Computed values

crystal  symmetry  case  theory  average volume per atom [Å³/atom]
Sr2HfRuO6  I4/m, No. 87  -1.2% axial strain in the [110] direction  SevenNet-l3i5 (machine-learned potential)  13.1
Ni2Ag3Cu2Ga  Pmmm, No. 47  -  PBE  14.2